Task: estimate the RPBE//rev-vdW-DF2 result for Mo(PhEt)2 adsorbed on Mo(110) precovered with 4.6 NH per nm² (1.75 nm² cell, PhEt: ethylbenzene) (remark: the same calculation in rev-vdW-DF2 missed its lab check on clean surfaces).
Answer: adsorption energy (negative if bound) 1.51 eV and change in adsorption energy from the clean surface (positive if weaker) 1.30 eV

Q: What does r2SCAN + a Boltzmann size-effect model give for C40 NbSi2 (P6222) ((10-11) top surface, current in that plane and perpendicular to [-12-10], single crystal with fully diffuse surfaces) (remark: not checked against measurements; its bulk resistivity comes from a calculation that missed its lab check)?
A: The thin-film resistivity at 295 K (5 nm thick) is 57.7 μΩ cm, the thin-film resistivity at 295 K (10 nm thick) is 42.3 μΩ cm and the thin-film resistivity at 295 K (20 nm thick) is 34.1 μΩ cm.

Q: What does DFT (PBEsol) give for the band of the symmetric C-H stretch of CH3 bonded to Si (one mode per cell) at the reacting site after the step SiH3CH3(g) → SiH2CH3* + H* (at an adatom and the nearest rest atom (bare Si and bare Si)) on clean Si(111)-2×2 with adatoms (cell covering 1.5 square nanometres) (remark: the product may have lower forms)?
A: The harmonic wavenumber is 2943 cm-1.

Q: What does transition-state theory on optB88-vdW//r2SCAN+rVV10 give for the reaction [C2H3O2]* + Ru(tmm)(CO)3 → [C2H3O2]Ru(tmm)(CO)2* + CO (Ru(tmm)(CO)3 = tricarbonyl(trimethylenemethane)ruthenium) at a full inhibitor layer of acetic acid (bound by AcOH → C2H3O2* + H*; 3.2 per nm²), less one molecule per cell, on bare C54-phase TiSi2(001) (1.57 nm² supercell, gas pressure 10 Pa) (remark: not checked against measurements; an unconfirmed saddle; the slab has a lower form; with estimated vibrations)?
A: The log10 of the reverse rate constant in s⁻¹ (250 °C) is 12.5 and the log10 of the reaction probability per collision (250 °C) is -10.7.

Q: What does PBE0-D3(BJ)//ωB97X-D3(BJ) give for gaseous Al(NH3)⁻ (triplet, in loosely held pieces, anion of: amminealuminium) (remark: the singlet is spin-contaminated, so the true gap is probably about twice this)?
A: The electronic energy of the singlet relative to the triplet is 0.14 eV.

Task: estimate the optB88-vdW//rev-vdW-DF2 result for Al(C2H5)3* + CuI* → Al(C2H5)3I* + Cu* on θ-CuAl2(001) (Al termination) (remark: this method puts whole depositions too far uphill; the surface itself rearranges).
Answer: reaction energy (each species adsorbed separately) 0.26 eV

Q: What does r2SCAN meta-GGA give for Mo at the (11-24)[1-100] symmetric tilt grain boundary of hcp Ru (solute coverage of one atom per 0.65 nm²) (remark: only its sign was checked against measurements; the host has moments that may be an artifact)?
A: The Rice-Wang change in the work of separation per solute atom (negative if embrittling) (solute at its most stable site on either fracture surface) is -0.07 eV and the change in the work of separation per area (solute at its most stable site on either fracture surface) is -0.02 J/m².

Task: estimate the PBE0-D3(BJ)/SMD//B3LYP-D4 result for the aqueous cleavage of the Si-O bond of Si(OSi(OH)3)F2-OSi(OH)3 (a cluster model of SiO2) by OH⁻ (associative pathway, 3 additional explicit waters, etchant concentration 1 mol/L) (remark: this method missed its lab check; the change with temperature is unreliable).
Answer: log10 of the Eyring rate per bond in s⁻¹ (80 °C, 1 mol/L of etchant) 5.5

Task: estimate the r2SCAN+rVV10 result for pseudomorphic Co on clean TaC(100) (remark: this method missed its lab check on wetting).
Answer: binding energy per atom of the first monolayer against free atoms (positive if bound) 3.78 eV

Task: estimate the r2SCAN meta-GGA result for an O atom (bonded to 3 In; to 4 In without the defect; 2.85 Å from the defect) at an O vacancy (charge +2; the missing O was bonded to 4 In; nearest metals In at 2.4 Å, In at 2.5 Å, In at 2.6 Å, In at 3.1 Å and In at 3.2 Å) in amorphous In-Ga oxide (In:Ga = 3:1) (remark: not checked against measurements; a learned potential made the glass; includes a lasting rearrangement of the glass; without the cell's charged background, about 0.2 eV higher per unit of positive charge; with the core hole its sign may differ).
Answer: initial-state O 1s binding-energy shift (relative to its element's mean in the defect-free film) 0.09 eV and initial-state O 1s binding-energy shift (relative to the same atom without the defect) -0.33 eV

Task: estimate the harmonic transition-state theory on optB88-vdW//rev-vdW-DF2 result for the reaction HI* → H* + I* on Al/Ni-terminated NiAl(110) precovered with 10.7 O per nm² (0.94 nm² cell) (remark: the same calculation in rev-vdW-DF2 missed its lab check on clean surfaces' barriers; the surface itself rearranges; any barrier to entering the layer is left out; the saddle is mainly another motion than the bond's breaking).
Answer: log10 of the reaction probability per collision from the gas (300 °C, if the layer doesn't block it) -0.5

Task: estimate the r2SCAN meta-GGA result for La-substituted wurtzite Al0.67Sc0.33N (8.33% cation-site substitution) (ε = 0% (biaxial), (0001) film, Al28Sc16La4N48 SQS supercell, collective wurtzite-to-wurtzite inversion via the layered-hexagonal geometry) (remark: the same calculation in r2SCAN+rVV10 missed its lab check; real films switch at far lower fields).
Answer: intrinsic coercive field from the path's steepest slope (forward) 26.8 MV/cm and intrinsic coercive field from the path's steepest slope (backward) 27.4 MV/cm